Simulation summary

Task: estimate the r2SCAN+rVV10 result for a two-dimensional structure of YHBrI (remark: doubtful).
Answer: ionization potential 6.40 eV